Simulation summary

[rev-vdW-DF2] layer of atomic O on the Mo/Si-terminated tetragonal MoSi2(110) surface, θ_O = 9.3 atoms/nm² (remark: this method missed its lab check on pure metals): reaction energy per O atom for H2O(g) → O* + H2(g), negative if exothermic = -0.83 eV